{"compound": "Hf2Se3S3", "space_group": "Pm", "system": "electrons as charge carriers", "method": "r2SCAN + SOC", "remark": "The undoped crystal's own electrons and holes change the coefficient by 10 μV/K or more up to 10¹⁹ per cm³ at 900 K, and the second set's often at heavier doping and lower temperature too. Those values hang on the gap, and on giving electrons and holes the same relaxation time. r2SCAN usually makes a gap too narrow. HSE06 gives these bands a gap of 1.21 eV", "highest power factor normalised by the relaxation time at 300 K [×10¹⁰ W/(m K² s)]": 26, "highest power factor normalised by the relaxation time at 600 K [×10¹⁰ W/(m K² s)]": 60, "highest power factor normalised by the relaxation time at 900 K [×10¹⁰ W/(m K² s)]": 88}
{"compound": "rock salt LaP", "space_group": "Fm-3m", "system": "electrons as charge carriers", "method": "HSE06 + SOC", "highest power factor normalised by the relaxation time at 300 K [×10¹⁰ W/(m K² s)]": 8.1, "highest power factor normalised by the relaxation time at 600 K [×10¹⁰ W/(m K² s)]": 21, "highest power factor normalised by the relaxation time at 900 K [×10¹⁰ W/(m K² s)]": 37}
{"compound": "K2NiF4-type K2ZnF4", "system": "electrons as charge carriers", "method": "HSE06 + SOC", "highest power factor normalised by the relaxation time at 300 K [×10¹⁰ W/(m K² s)]": 3.0, "highest power factor normalised by the relaxation time at 600 K [×10¹⁰ W/(m K² s)]": 8.5, "highest power factor normalised by the relaxation time at 900 K [×10¹⁰ W/(m K² s)]": 15}
{"compound": "K2Pt(IO3)6", "space_group": "R-3", "system": "electrons as charge carriers", "method": "r2SCAN + SOC", "remark": "The electrons are so heavy that they may hop rather than move in bands, which the calculation assumes", "highest power factor normalised by the relaxation time at 300 K [×10¹⁰ W/(m K² s)]": 3.6, "highest power factor normalised by the relaxation time at 600 K [×10¹⁰ W/(m K² s)]": 3.1, "highest power factor normalised by the relaxation time at 900 K [×10¹⁰ W/(m K² s)]": 3.6}
{"compound": "BaNpO4(OH)·H2O", "space_group": "P-1", "system": "hole transport", "method": "r2SCAN + SOC", "remark": "The undoped crystal's own electrons and holes change the coefficient by 10 μV/K or more up to 10¹⁸ per cm³ at 900 K, and the second set's often at heavier doping and lower temperature too. Those values hang on the gap, and on giving electrons and holes the same relaxation time. r2SCAN usually makes a gap too narrow. HSE06 gives these bands a gap of 3.18 eV; The holes are so heavy that they may hop rather than move in bands, which the calculation assumes", "highest power factor normalised by the relaxation time at 300 K [×10¹⁰ W/(m K² s)]": 5.1, "highest power factor normalised by the relaxation time at 600 K [×10¹⁰ W/(m K² s)]": 5.3, "highest power factor normalised by the relaxation time at 900 K [×10¹⁰ W/(m K² s)]": 4.8}
{"compound": "SrTe2F10", "space_group": "C2/c", "system": "hole transport", "method": "r2SCAN + SOC", "highest power factor normalised by the relaxation time at 300 K [×10¹⁰ W/(m K² s)]": 19, "highest power factor normalised by the relaxation time at 600 K [×10¹⁰ W/(m K² s)]": 28, "highest power factor normalised by the relaxation time at 900 K [×10¹⁰ W/(m K² s)]": 29}
{"compound": "Zn(OH)F", "space_group": "Pnma", "system": "hole transport", "method": "r2SCAN + SOC", "highest power factor normalised by the relaxation time at 300 K [×10¹⁰ W/(m K² s)]": 15, "highest power factor normalised by the relaxation time at 600 K [×10¹⁰ W/(m K² s)]": 30, "highest power factor normalised by the relaxation time at 900 K [×10¹⁰ W/(m K² s)]": 40}
{"compound": "calcite-type InBO3", "space_group": "R-3c", "system": "electrons", "method": "HSE06 + SOC", "highest power factor normalised by the relaxation time at 300 K [×10¹⁰ W/(m K² s)]": 2.9, "highest power factor normalised by the relaxation time at 600 K [×10¹⁰ W/(m K² s)]": 8.0, "highest power factor normalised by the relaxation time at 900 K [×10¹⁰ W/(m K² s)]": 14}
{"compound": "PrAlO3", "space_group": "Pm-3m", "system": "hole transport", "method": "r2SCAN + SOC", "highest power factor normalised by the relaxation time at 300 K [×10¹⁰ W/(m K² s)]": 16, "highest power factor normalised by the relaxation time at 600 K [×10¹⁰ W/(m K² s)]": 50, "highest power factor normalised by the relaxation time at 900 K [×10¹⁰ W/(m K² s)]": 83}
{"compound": "BaPd2P4", "space_group": "I4/mmm", "system": "hole transport", "method": "HSE06 + SOC", "highest power factor normalised by the relaxation time at 300 K [×10¹⁰ W/(m K² s)]": 8.6, "highest power factor normalised by the relaxation time at 600 K [×10¹⁰ W/(m K² s)]": 22, "highest power factor normalised by the relaxation time at 900 K [×10¹⁰ W/(m K² s)]": 32}
{"compound": "BaTiO3", "space_group": "C2221", "system": "electrons as charge carriers", "method": "HSE06 + SOC", "highest power factor normalised by the relaxation time at 300 K [×10¹⁰ W/(m K² s)]": 3.5, "highest power factor normalised by the relaxation time at 600 K [×10¹⁰ W/(m K² s)]": 12, "highest power factor normalised by the relaxation time at 900 K [×10¹⁰ W/(m K² s)]": 25}
{"compound": "Ag2HgSiTe2Se2", "space_group": "C2", "system": "hole transport", "method": "r2SCAN + SOC", "remark": "The undoped crystal's own electrons and holes change the coefficient by 10 μV/K or more up to 10¹⁸ per cm³ at 600 K and up to 10¹⁹ at 900 K, and the second set's often at heavier doping and lower temperature too. Those values, of which some even have their sign reversed, hang on the gap, and on giving electrons and holes the same relaxation time. r2SCAN usually makes a gap too narrow. HSE06 gives these bands a gap of 0.88 eV", "highest power factor normalised by the relaxation time at 300 K [×10¹⁰ W/(m K² s)]": 15, "highest power factor normalised by the relaxation time at 600 K [×10¹⁰ W/(m K² s)]": 36, "highest power factor normalised by the relaxation time at 900 K [×10¹⁰ W/(m K² s)]": 49}